At the DFT-r2SCAN level, vacancy-assisted Be migration in V$_{2}$N (P-31m, #162) (occupying the V lattice site, associated with a missing V atom) (remark: a structure wasn't relaxed in its final electronic state) shows a Bader charge of Be (at the transition state) of 1.43 e, a magnetic moment of Be (at the transition state) of 0 μB, a relaxation volume (at the transition state) of -4.7 Å³ and a shortest Be-N distance (at the transition state) of 1.83 Å.